Simulation summary

Q: What does SCAN give for Ta2Nb2CN3 in P-6m2, no. 187 (+1.6% (0001) biaxial strain, out-of-plane dimension fixed) (remark: doubtful)?
A: The average DOS within approximately ±0.2 eV of the Fermi level is 0.376 states/eV per atom.

Q: What does PBE+D3(BJ) give for HfTaSe4 in C2/m, no. 12 (-3% (001) biaxial strain, out-of-plane dimension fixed)?
A: The average DOS within approximately ±0.2 eV of the Fermi level is 0.347 states/eV per atom, the energy relative to the unstrained structure is 15.30 meV/atom and the half-trace of the in-plane stress tensor (compression negative) is -3.916 GPa.

Task: estimate the PBE+SOC result for ZrMoN2 in P-3m1, no. 164 (+1% uniaxial deformation along [1-100]).
Answer: average DOS within approximately ±0.2 eV of the Fermi level 0.342 states/eV per atom and Fermi-surface average of v_F 3.330 10⁵ m/s

Task: estimate the GGA-PBE result for layered perovskite Sr2RuO4.
Answer: average DOS within approximately ±0.2 eV of the Fermi level 0.486 states/eV per atom, degree of spin polarisation around E_F 10.84 % and max. atomic spin moment m_s 0.256 μB

Q: What does r²SCAN give for VSnAs2Cl2 in P2/m, no. 10 (at a pressure of 2 GPa)?
A: The average DOS within approximately ±0.2 eV of the Fermi level is 0.493 states/eV per atom, the degree of spin polarisation around E_F is 35.52 % and the max. atomic spin moment m_s is 1.341 μB.

Task: estimate the DFT-LDA result for MoReTe4 in P-6m2.
Answer: average DOS within approximately ±0.2 eV of the Fermi level 0.668 states/eV per atom, degree of spin polarisation around E_F 6.06 % and max. atomic spin moment m_s 0.145 μB

Task: estimate the GGA-PBE result for Cd5ZnP2BiAs in Amm2, no. 38 (+3% (001) biaxial strain, out-of-plane dimension fixed).
Answer: average DOS within approximately ±0.2 eV of the Fermi level 0.111 states/eV per atom

Q: What does WC give for ZrAl2Sn in Pmm2, no. 25 (-1% uniaxial deformation along [100])?
A: The average DOS within approximately ±0.2 eV of the Fermi level is 0.410 states/eV per atom and the Fermi-surface average of v_F is 4.865 10⁵ m/s.

Q: What does GGA-PBE give for LuGaGe in Imma, no. 74?
A: The average DOS within approximately ±0.2 eV of the Fermi level is 0.400 states/eV per atom.

Task: estimate the TPSS result for K2TaCl6 in Fm-3m, no. 225 (at a pressure of 2 GPa).
Answer: average DOS within approximately ±0.2 eV of the Fermi level 0.704 states/eV per atom

Q: What does GGA-PBE give for TaWMoP3 in Amm2, no. 38 (+2.4% uniaxial deformation along [100])?
A: The average DOS within approximately ±0.2 eV of the Fermi level is 0.434 states/eV per atom, the energy relative to the unstrained structure is 8.895 meV/atom and the σ (uniaxial, tension positive) is 7.805 GPa.

Task: estimate the GGA-PBEsol result for Li4CaCdSn2 in R-3m, no. 166.
Answer: average DOS within approximately ±0.2 eV of the Fermi level 0.245 states/eV per atom, G_VRH 20.63 GPa, E_Hill 52.20 GPa, elastic constant C11 87.43 GPa, elastic constant C12 14.14 GPa and elastic constant C13 13.79 GPa